the gas-phase ligand exchange Nb(N(CH3)2)5 + Si2H6 → NbH(N(CH3)2)4 + CH3N(CH3)SiH2SiH3 | PW6B95-D3(BJ)//ωB97X-D3(BJ) (remark: not checked against measurements) | reaction enthalpy at 298 K: 26.3 kJ/mol